NbMoCN (P3m1), (112̄0) face, film 5.9 angstroms in thickness by SevenNet-0 (machine-learned potential) => surface energy per unit area 1.64 J m⁻²
L10 PtPd (P4/mmm), (110) surface, 13.6 Å film by DFT-PBEsol => electronic DOS in a window of about ±0.2 eV centered on the Fermi energy 1.804 states/eV per atom
ordered Hf₀.₅Zr₀.₂₅Ti₀.₂₅O₂ (Cmm2), neutral oxygen vacancy (site 4 of 4), 24 atoms per supercell by DFT-PBE => average displacement of first-nearest-neighbor atoms away from the defect site 0.098 Å, largest displacement of a host atom 0.115 Å
ordered Sn₀.₅Ge₀.₅ (Iba2) by DFT (LDA) (remark: doubtful: it includes the strain energy of another functional's geometry) => enthalpy of mixing ΔH_mix with respect to pure Ia3̄ tin and Ia3̄ germanium 24.33 meV per atom
TiGeO4 (Cmmm), (100) surface, 9.6 Å film by MACE-MPA-0 (machine-learned potential) => surface energy per unit area 0.64 J m⁻²
Ga2AlPAs2 (Imm2) by HSE06@PBE => calculated minimum direct band gap 2.149 eV
ordered Ta₀.₅Nb₀.₅N (P6̄m2) by DFT-PBE => bulk elastic modulus 327 GPa
Ni, (110) thin film, about 7 Å thick, with platinum in place of the outermost nickel by DFT-PBEsol => mean distance to the closest neighbouring atom 2.447 Å, separation of the outermost nuclei along the surface normal 6.438 Å, d_NN between a substituted site and the rest of the film 2.531 Å
D019 MoRh3 (P63/mmc), (0001) surface, 4.4 Å film by DFT-PBE => electronic DOS in a window of about ±0.2 eV centered on the Fermi energy 1.390 states/eV per atom
WHfS₄ (Imma) by DFT-r2SCAN => electronic DOS in a window of about ±0.4 eV centered on the Fermi energy 0.454 states/eV per atom
FeCoNi (Imm2), (010) face, film 8.7 angstroms in thickness by DFT (LDA) => mean distance to the closest neighbouring atom 2.397 Å, vertical distance between the film's topmost and bottommost nuclei 6.917 Å, minimum distance between any two atoms 2.386 Å
ordered Si₀.₅Sn₀.₅ (P6₃/mmc), (0001) face, hydrogen-terminated film, 20.7 Å thick by DFT-PBE => calculated minimum direct band gap 0.394 eV
Fe₂Co₃Ni₃ (P4mm), nickel-site zinc (next to 4 Co, 4 Fe and 4 Ni), 16.7% Zn doping by DFT-PBE => electronic DOS in a window of about ±0.4 eV centered on the Fermi energy 0.851 states/eV per atom, spin polarization near the Fermi level -49.14 %, total spin moment m_s of the cell 22.93 μ_B, maximum local spin moment 2.650 μ_B
MgFeO₂ (R3̄m), (112̄0) face, film 5.9 angstroms in thickness by DFT-PBEsol => mean distance to the closest neighbouring atom 1.998 Å, vertical distance between the film's topmost and bottommost nuclei 4.356 Å, minimum distance between any two atoms 1.962 Å
ordered BiSbS₁.₅Te₁.₅ (Cm), (010) face, film 4.1 angstroms in thickness by HSE06@PBE => CBM depth below vacuum 3.30 eV
RuIrCu₆Al₈ (Cmmm) by MACE-MPA-0 (machine-learned potential) => E_form -0.37 eV per atom
SnGe2 (P-3m1), Bi substituting for Sn, 1 in 8 by PET-OMat-S (machine-learned potential) => substitutional energy 0.44 eV
Al₃As₃N₈ (Pm), neutral hydrogen interstitial, 28-site supercell, all Δμ = 0 relative to the elemental phases by PBE+D3(BJ) (remark: doubtful: it includes the strain energy of another functional's geometry) => E_form -1.20 eV
RuAsP (Pmn21) by DFT-r2SCAN => conduction-band effective mass 0.67 m_0
rhombohedral NaNbO₃ (R3c), (112̄0) face, film 11.0 angstroms in thickness by PBE0@PBE => CBM depth below vacuum 2.94 eV
AgInSe₂ (P4/nmm), (100) face, film 3.9 angstroms in thickness by DFT-r2SCAN => calculated E_g 0.00 eV; vs measured: bulk AgInSe2 (chalcopyrite, I-42d): band gap = 1.24 eV (direct)
B2 CoAl (Pm-3m), (110) surface, 8.1 Å film by MACE-MPA-0 (machine-learned potential) => surface energy per unit area 2.10 J m⁻²
GaAlNP (Pmm2), neutral nitrogen self-interstitial, 32-site supercell, all Δμ = 0 relative to the elemental phases by PET-OMat-S (machine-learned potential) => E_form 0.77 eV
A15 V₃Si (Pm3̄n), neutral silicon-on-vanadium antisite defect, 32 atoms per supercell by DFT-PBE => electronic DOS in a window of about ±0.4 eV centered on the Fermi energy 0.986 states/eV per atom